Simulation summary

1. interstitial H in amorphous In-Ga-Zn oxide (In:Ga:Zn = 2:1:2), 161-atom sample no. 7, Fermi level at the conduction band minimum, against ½H2: r2SCAN (remark: a learned potential made the glass; not checked against measurements) ΔE_f of the most stable configuration among the sites, q = +1 -1.46 eV, energy of formation at the most favourable site (charge -1, only the hydride included at -1) 0.93 eV
2. amorphous indium gallium oxide with an atomic In:Ga ratio of 1:2, O atom (bonded to 1 In and 2 Ga at 1.80 to 2.14 Å), defect-free, quenched sample 2: LAK on r2SCAN geometries (remark: such values missed their lab check; a learned potential made the glass) ¹⁷O quadrupole coupling constant (C_Q) 4.74 MHz
3. gas-phase reaction Ti(OMe)3(OEt) → Ti(OMe)2(OEt) + OMe: ωB97M-V//PBE0-D3(BJ) (remark: not checked against measurements; unsure, as CCSD(T) disagrees) bond dissociation enthalpy, ΔH_298 371.6 kJ/mol, Gibbs free energy of reaction at 298 K and 1 bar 316 kJ/mol, Gibbs free energy of reaction at 500 K and 1 bar 276 kJ/mol, Gibbs free energy of reaction at 700 K and 1 bar 235 kJ/mol
4. Au monomer on bare TiN(100), unreacted with the surface: PBEsol (remark: the same calculation in r2SCAN+rVV10 missed its lab check) adsorption energy relative to the isolated gas-phase atom (positive = exothermic) 2.58 eV
5. C15 YIr2 [Fd-3m, #227], r2SCAN structure: HSE06 + Boltzmann transport with a constant mean free path (remark: the same calculation in r2SCAN missed its lab check; the mean Hall coefficient's sign depends on the scattering that is assumed) 295 K ordinary Hall coeff. (low field, − for electrons, + for holes) 6.29 ×10⁻¹⁰ m³/C
6. amorphous Si3N4 with surface densities of 4.3 NH2 and 4.3 NH per nm², reaction [CH3O3S]* + Ru(EtCp)2 → EtCp* + [CH3O3S]Ru(EtCp) (Ru(EtCp)2 = bis(ethylcyclopentadienyl)ruthenium) at a full inhibitor layer of methanesulfonic acid (bound by MeSO3H + NH2* → CH3SO3* + NH3; 3.4 per nm²), less one molecule per cell,, 1.16 nm² cell: optB88-vdW//r2SCAN+rVV10 (remark: not checked against measurements; from a constrained structure, not a true saddle; its edge-sharing tetrahedra may be unusually reactive; one patch of a glass that a learned potential made; the slab has a lower form) energy of the transition state with respect to the separated reactants 4.13 eV, activation barrier from the adsorbed state 5.25 eV
7. amorphous HfO2 with 6.7 OH per nm², reaction O-H* + Hf(MeCp)2Me(OMe) → O-Hf(MeCp)2(OMe)* + CH4 (Hf(MeCp)2Me(OMe) = methoxo(methyl)bis(methylcyclopentadienyl)hafnium) at a full inhibitor layer of (dimethylamino)trimethylsilane (bound by SiMe3(NMe2) + H* → SiC3H9* + C2H7N; 2.5 per nm²), 1.19 nm² cell, gas at 10 Pa: transition-state theory on r2SCAN+rVV10 (remark: not checked against measurements; a spectator ligand has slipped on or left its metal; one patch of a glass that a learned potential made; with estimated vibrations) base-10 logarithm of the Arrhenius A factor for reaction from the adsorbed precursor state in s⁻¹ at 250 °C 10.1, decadic logarithm of the rate coefficient in s⁻¹ for reaction out of the adsorbed state at 250 °C -15.2
8. gaseous WOI4: PBE0-D3(BJ) magnitude of the dipole moment 0.82 D, energy of the highest-lying occupied molecular orbital -7.07 eV, calculated ε_LUMO − ε_HOMO 2.05 eV, zero-point energy (ZPE) 15.5 kJ/mol, standard molar entropy at 298 K 455 J/(mol K), harmonic ν̃ of the most intense IR band 191 cm-1
9. ZnTe [F-43m], 90° Shockley partial, Burgers vector 1/6⟨112⟩, line along ⟨110⟩, glide plane (111), core structure: glide set, unreconstructed, dipole array with cores 20 Å apart: HSE06 on r2SCAN geometries (remark: this method missed its lab check) energy of the highest occupied state above the bulk valence band maximum, taken over both cores, for a bulk band gap of 2.24 eV 1.25 eV, lowest unoccupied level relative to the bulk VBM (over both cores, bulk band gap 2.24 eV) 1.96 eV
10. wz-AlN with La on 16.7% of all cation sites, ordered into alternate cation layers along c, stress-free, Al40La8N48 cell: LDA (remark: the same calculation in r2SCAN+rVV10 missed its lab check) electromechanical coupling coefficient k_t² 4.8 %
11. gaseous OsO2⁻, anion of: osmium dioxide: ωB97M-V//ωB97X-D3(BJ) ground state multiplicity M 2
12. rutile germanium(IV) oxide, Y on the Ge site, charge -1, atom: Ge with 6 O at 1.82 to 1.94 Å, 2.9 Å from the defect: HSE06 ΔSCF on r2SCAN geometries (remark: such values missed their lab check) Ge 2p core-level shift relative to the perfect crystal -0.56 eV
13. In2O3 (Ia-3) with Mo on 6.25% of the In sites (1.9×10²¹ cm⁻³), periodic array of neutral dopants, site beside 6 O, at the undoped r2SCAN lattice, site symmetry -3, no spin-orbit coupling: TASK on r2SCAN geometries (remark: not checked against measurements; another form is close in energy, and other methods may prefer it) ratio of doped to pristine conduction band velocity where E_F would lie with one electron per dopant, corrected for the array's zone folding 0.97, Bloch character of the unfolded conduction band at the filling level for one electron per dopant atom 95 %, proportion of conduction-band wavefunction weight on Mo sites at E_F assuming one electron per dopant 2.0 %, contribution of the replaced host atom to the conduction band before doping, at the Fermi level for one electron per dopant 3.4 %
14. In-Ga-Zn oxide (amorphous, 1:1:2 metal atomic ratio), In atom (bonded to 5 O; 3.90 Å from the defect) at interstitial H (charge +1; as a hydroxyl; nearest metals Zn at 2.5 Å, Zn at 2.6 Å, In at 2.7 Å, In at 2.8 Å and Ga at 2.9 Å): HSE06 on r2SCAN geometries (remark: such values missed their lab check, which had only other elements; a learned potential made the glass; includes a lasting rearrangement of the glass) ¹¹⁵In quadrupolar coupling constant C_Q 258 MHz
15. Ta(NH2)Cl3(ads) → TaCl3(ads) + NH2(ads) on ε-TaN(10-11) (N termination): RPBE//rev-vdW-DF2 (remark: this method puts whole depositions too far uphill) Δ_rE for separately adsorbed species -0.55 eV
16. C [Fd-3m], Sn on C's site at the intrinsic stacking fault on (111), charge 0: PBEsol on rescaled r2SCAN geometries (VASP) (remark: not checked against measurements) ΔE_seg (site adjacent to the fault plane, nearest position, negative = segregation favored) -0.823 eV